Computed values

## Cu2Ag7 (I4/mmm)
r2SCAN results
mean atomic volume: 16.0 Å3/atom

## MgGeP2 (I-42d), temperature: 300
Boltzmann equation in the hybrid HSE06 results
HSE06-BTE ⟨κ$_l$⟩ at 300 K: 24.23 W/m-K
HSE06 Boltzmann-transport lattice thermal conductivity κ$_l$ along the poorest-conducting direction at 300 K: 23.18 W/m-K
HSE06 Boltzmann-transport lattice thermal conductivity anisotropy (highest/lowest direction) at 300 K: 1.14
HSE06-BTE average phonon linewidth normalized by frequency at 300 K: 0.67 %
proportion of lattice thermal conductivity due to interband phonon tunnelling at 300 K (Boltzmann transport, HSE06): 0.88 %

## Cd$_5$Te$_4$Se (I$\bar{4}$)
r²SCAN+rVV10 results
bulk elastic modulus: 45 GPa

## Ni$_3$Hf$_2$As$_3$ (Pnma)
r2SCAN results
frequency of the highest optical mode at q = 0 neglecting LO–TO splitting: 305 cm^-1
lowest optic-mode frequency ω$_{opt}$,min: 51 cm^-1
root-mean-square vibrational frequency: 182.5 cm^-1